1. gallium monophosphide (GaP) (F$\bar{4}$3m), extrinsic Frank partial, Burgers vector b = 1/3⟨111⟩, dislocation line ∥ ⟨110⟩, stacking fault plane (111), most stable core found, periodic dipole array, core–core distance 19 Å: r2SCAN (remark: not checked against measurements) Kb²/4π 0.384 eV/Å, volume change per unit dislocation length, Ga/P core average 1.7 Å³/Å
2. wurtzite GaN (P63mc), O on N's site next to interstitial H, charge 0, Cs symmetry, local vibrational mode: the 3rd highest of 4: r2SCAN harmonic wavenumber 1128 cm^-1, harmonic LVM frequency ω after D-for-H substitution at the defect 849 cm^-1